Calculated properties

According to PET-OMat-S (machine-learned potential), SrGa2Te4 (Cccm) has an E_form of -0.75 eV atom⁻¹.
At the HSE12s level, TiNi2Al5 (P2/m) shows an atomic volume of 14.0 Å^3/atom.
According to DFT (PBEsol), L21 MnCo2Ge (-2% isotropic strain within the (111) plane) has an atomic volume of 11.0 Å^3/atom.
According to r2SCAN meta-GGA, Cs2SiS3 (C2/m) (uniaxially strained by +1% along [100]) has a calculated lowest direct band-gap energy E_dir of 3.419 eV.
At the r2SCAN meta-GGA level, Ga4AlInN6 (Cmmm) shows a calculated E_gap of 0.64 eV.
According to SevenNet-l3i5+D3(BJ) (machine-learned potential), K2Li2TiSe4 (C222) (remark: without LO-TO splitting) has a top zone-centre optical mode of 460 1/cm.
According to r2SCAN+rVV10, Mg4Pd2GaAl (P-6m2) (remark: doubtful: it includes the strain energy of another functional's geometry) has an E_form of -0.50 eV atom⁻¹.
At the PET-OMat-S (machine-learned potential) level, ScAgV2O7 (C2) (uniaxially strained by -2.4% along [100]) shows a strain energy per atom of 2.084 meV per atom and a uniaxial stress (tension positive) of -1.907 GPa.
According to r2SCAN meta-GGA, Nb2WCo4Ag (Pmmm) has a distance from cobalt to the furthest atom in its first coordination sphere of 2.763 Å.
At the r2SCAN meta-GGA level, MoSbO5 (C2/c) (at 4 gigapascals) shows a D(E) averaged from about 0.4 eV below to about 0.4 eV above EF of 0.150 states/eV per atom.
At the MACE-MPA-0 (machine-learned potential) level, Sc5Mn4Pd (P4/mmm) (remark: without LO-TO splitting) shows a top zone-centre optical mode of 193 1/cm.
According to r2SCAN meta-GGA, BaSn2 (P6/mmm) has a volumetric mass density of 5.754 g/cm^3, a nearest-neighbor distance averaged over all atoms of 3.211 Å, a unit-cell edge length a of 5.045 Å, a unit cell dimension c of 4.906 Å and a Sn-site bond length averaged over the 3 nearest neighbours of 2.913 Å.